Crystal  System  Method  Remark  Result
t-HfO2:Pr (P42/nmc) with 12.5% Pr on the cation sublattice and 3.12% charge-compensating V_O on the O sublattice  stress-free, one quasi-random Hf28Pr4O62 cell  r2SCAN+rVV10  the tetragonal cell is distorted, and is tetragonal only on average  average QTAIM atomic charge of Pr 2.22 e; average QTAIM atomic charge of Hf 2.73 e; average QTAIM atomic charge of O -1.38 e
rearranged form of amorphous SiO2 with F  one impact of a neutral 25 eV Ar atom, incident along the normal, on a line that passes 0.56 Å from F 1.4 Å below the top and 0.92 Å from Si 2.3 Å below the top, slab at 0 K  r2SCAN molecular dynamics  one trajectory, not a mean; a learned potential made the glass  max. Ar depth relative to the highest host atom (positive below, negative above) 1.29 Å; closest-approach distance r_min of the projectile to any fluorine atom 1.61 Å; closest-approach distance r_min of the projectile to any oxygen atom 2.25 Å; closest-approach distance r_min of the projectile to any silicon atom 1.89 Å